First-principles data

Formula & Symmetry & Case & Method & Mean distance to the nearest neighbour [Å] & Shortest distance from O to its first shell of neighbours [Å] & Longest distance from O to its first shell of neighbours [Å] \\
\hline
Nb2Zr2HfO10 & R-3m, no. 166 & under biaxial strain of +2% in the (0001) plane, other dimensions fixed & GGA-PBE & 2.201 & 2.170 & 2.587 \\